Pd₈Au₂Te (palladium gold telluride) [C2/m], (1 0 0) face, slab thickness = 13.7 Å by r2SCAN => surface energy per unit area 1.6 J m-2
intermetallic BaMgAuAg [R3m], neutral magnesium-site vacancy (VMg), 32-site supercell by HSE06 => near-Fermi-level density of states (DOS, window half-width ≈ 0.4 eV) 0.421 states/eV per atom